{"compound": "Pmc21 AlGaN2(100) [wurtzite (11-20)] on Pnma Ba3GeO(010)", "method": "r2SCAN+rVV10 with HSE06 band edges", "valence band discontinuity ΔEv (positive if higher in AlGaN2) [eV]": -3.34, "conduction band discontinuity ΔEc (positive if higher in AlGaN2) [eV]": 0.466}
{"compound": "cubic ruthenium disulfide (100)/tetragonal copper tungsten sulfide (001) heterointerface", "method": "r2SCAN+rVV10 with HSE06 band edges", "valence band discontinuity ΔEv (positive if higher in RuS2) [eV]": 0.443, "conduction band discontinuity ΔEc (positive if higher in RuS2) [eV]": -0.110}